First-principles data

IrBiS (space group P213)
functional: HSE
remark: doubtful: it includes the strain energy of another functional's geometry
formation energy: -0.41 eV per atom

CsTlCu2Br3Cl (space group P1), +1.2% (001) biaxial strain
functional: GGA-PBEsol
volume: 33.0 Å³ per atom